We ran r2SCAN on delafossite CuInO2 in R-3m (+2.25% biaxial strain in the (11-20) plane) and found that its calculated min. direct gap is 0.983 eV.

When In₃P₂As in P3m1, #156 is calculated with GW (G0W0@LDA), the calculated min. direct gap is 0.694 eV.

When GeC3O8 in C2 is calculated with optB88-vdW, the calculated min. direct gap is 4.451 eV.

When BaCaOSe in P4/mmm, #123 is calculated with GW (G0W0@PBE), the calculated min. direct gap is 2.888 eV.